DFT results

| Compound | Space group | System | Functional | Remark | Result |
|---|---|---|---|---|---|
| Hg6SeSTe4 | C2 | - | LDA | doubtful: it relaxed to a cell whose proportions differ from the given one's by over 8% | formation energy from the elements -0.2 eV per atom |
| Ga2AlAsSb2 | P3m1 | +2.25% uniaxial strain along [0001], other dimensions held | LDA | - | DOS near EF (about ±0.2 eV) 0.036 states/eV per atom; energy difference ΔE with respect to the unstrained lattice 4.811 meV atom⁻¹; uniaxial stress (+ tensile, − compressive) 2.626 GPa |
| Mo2RuIr5Al4 | I4/mmm | +1.6% uniaxial strain along [100], other dimensions held | BEEF-vdW | - | DOS near EF (about ±0.4 eV) 0.333 states/eV per atom |
| LiTlZrF6 | P312 | -3% biaxial strain in the (0001) plane | PBEsol0 | - | calculated energy band gap 7.3 eV |
| Sb | I4/mmm | - | LDA | - | DOS near EF (about ±0.2 eV) 0.651 states/eV per atom; mean magnitude of the group velocity on the Fermi surface 14.24 10⁵ m/s |
| Zr3TiO8 | P-43m | - | r²SCAN+D3(BJ)-ATM | - | static dielectric constant κ 29 |
| MnGa2S4 | I-4 | -1.5% biaxial strain in the (001) plane | r²SCAN+rVV10 | - | largest single-site spin moment (m_max) 4.312 Bohr magnetons; energy difference ΔE with respect to the unstrained lattice 1.618 meV atom⁻¹; avg. in-plane stress (+ = tension) -0.822 GPa |
| Ba2BiSbO6 | R-3 | at 2 GPa | r²SCAN+SOC | - | calculated energy band gap 2.1 eV |